cubic SrNbO3, ε_biax = -1% in the (001) plane by LDA+SOC → density of states within about 0.2 eV of the Fermi level 0.243 states/eV per atom
NiSbTe4 in P2/m, uniaxially strained by +1.6% along [100] by PBE+D3(BJ) → density of states within about 0.2 eV of the Fermi level 0.597 states/eV per atom
W2MoGe3Si3 in Cm, ε_biax = +1.5% in the (001) plane by DFT-PBE (remark: doubtful) → density of states within about 0.2 eV of the Fermi level 0.160 states/eV per atom
Sr2RuTaO6 in P4/mmm, ε_biax = +1.6% in the (001) plane by SCAN → density of states within about 0.2 eV of the Fermi level 0.207 states/eV per atom, spin polarisation near the Fermi level -84.61 %, largest spin moment on one atom 0.776 μB
ZnGeN2 in P-6m2, in the ZnSiN2 lattice by vdW-DF → density of states within about 0.2 eV of the Fermi level 0.321 states/eV per atom, mean Fermi velocity 3.335 10⁵ m/s
WMo in Pmmm, -4.5% biaxial strain in the (100) plane by DFT-PBEsol → density of states within about 0.2 eV of the Fermi level 0.599 states/eV per atom, energy relative to the unstrained cell 121.8 meV/atom, mean in-plane stress, positive in tension -27.59 GPa
antiperovskite Ti3AlC by DFT (r2SCAN) → density of states within about 0.2 eV of the Fermi level 0.567 states/eV per atom
TiWSi4 in F222 by WC → density of states within about 0.2 eV of the Fermi level 0.334 states/eV per atom
SrRuO3 in I4/mcm by PW91 → density of states within about 0.2 eV of the Fermi level 0.415 states/eV per atom, spin polarisation near the Fermi level -39.89 %, largest spin moment on one atom 1.300 μB; vs measured: SrRuO3 (perovskite, Pnma): ordered moment = 1.4 μB (for Ru, neutron diffraction)
NbWS2Te2, two-dimensional structure, in-plane εxx = εyy = +1% by rVV10 → density of states within about 0.2 eV of the Fermi level 0.652 states/eV per atom
TiTaRu2 in P2/m by DFT-PBEsol → density of states within about 0.2 eV of the Fermi level 0.867 states/eV per atom, mean Fermi velocity 4.800 10⁵ m/s
hexagonal RhB by DFT (LDA) → density of states within about 0.2 eV of the Fermi level 0.128 states/eV per atom
1T-NbTe2 in P-3m1, shear strain of +1.12% between the [1-100] and [0001] directions by PBE+D3(BJ) → density of states within about 0.2 eV of the Fermi level 0.651 states/eV per atom, mean Fermi velocity 4.610 10⁵ m/s, energy relative to the unstrained cell 0.277 meV/atom, shear stress 0.314 GPa
WVS4 in P-6m2, uniaxially strained by +1% along [1-100] by PBE+D3(BJ) → density of states within about 0.2 eV of the Fermi level 0.303 states/eV per atom, spin polarisation near the Fermi level -39.80 %, largest spin moment on one atom 0.704 μB, energy relative to the unstrained cell 1.004 meV/atom, uniaxial stress, positive in tension 2.027 GPa
FeNiB2 in Pmc21, uniaxially strained by -2.25% along [100] by DFT-PBE (remark: doubtful) → density of states within about 0.2 eV of the Fermi level 0.384 states/eV per atom
hcp Pd in P63/mmc by DFT-PBEsol → density of states within about 0.2 eV of the Fermi level 2.290 states/eV per atom, mean Fermi velocity 2.530 10⁵ m/s